Formula	Space group	Case	Functional	Remark	Result	measured
PdAuCuSn	P$\bar{1}$	-	PBEsol+DMFT	-	largest lasting moment of a d shell in the paramagnet 0.014 μB; largest instantaneous moment of a d shell 0.653 μB; mass enhancement of the quasiparticles 1.008	-
TaNbV$_{3}$Al	R3m	-	optB88-vdW	doubtful: it includes the strain energy of another functional's geometry	energy of mixing from Nb2V3Al and Ta2V3Al in the R-3m structure 1.200 meV/atom	-
Rh2O3(II)-type Al$_{2}$O$_{3}$	-	-	r2SCAN	-	highest zone-centre vibration of the computed cell 814.2 cm⁻¹	-
Ga4C2SSe	I-4	on the lattice of Al4C2SSe	r2SCAN	-	calculated band gap 1.7 eV	-
V$_{2}$CuS$_{4}$	Imm2	5 GPa	r2SCAN	-	lattice constant a 3.131 Å; lattice constant b 14.04 Å; lattice constant c 5.433 Å; density 4.084 g/cm³; mean distance to the nearest neighbour 2.217 Å; shortest distance from S to its first shell of neighbours 2.089 Å	V2CuS4 (spinel, Fd-3m) at ambient pressure: density = 4.12 g/cm³ (X-ray density)
Nb$_{4}$V$_{2}$Mo$_{3}$	P$\bar{3}$m1	-	PBEsol	-	calculated band gap 0.0 eV	-
Y$_{2}$SbTe	P4/mmm	-	WC	-	density of states within about 0.2 eV of the Fermi level 0.394 states/eV per atom; mean Fermi velocity 6.948 10⁵ m/s	-
B3 BeTe	-	-	PBEsol on HSE06 bands+SOC	-	electron mobility at 300 K (mean over directions) 381.4 cm²/(V s); hole mobility at 300 K (mean over directions) 505.1 cm²/(V s)	hole mobility = 20 cm²/(V s) (zincblende, 298 K)
Hf$_{2}$ZrVN$_{4}$	Pmmm	-	HSE06	-	calculated band gap 0.0 eV	-
ZrPtSi$_{2}$	R$\bar{3}$m	-	HSE06	-	density of states within about 0.2 eV of the Fermi level 0.144 states/eV per atom; shear modulus (Hill average) 63.92 GPa; Young's modulus (Hill average) 169.7 GPa; elastic constant C11 302.6 GPa; elastic constant C12 153.0 GPa; elastic constant C13 116.0 GPa	-
HfTiVSi$_{6}$	Cm	-	vdW-DF	-	calculated band gap 0.0 eV	-
CaBi$_{2}$ZrO$_{6}$	R$\bar{3}$	-	PBEsol	-	energy of formation -2.3 eV/atom	-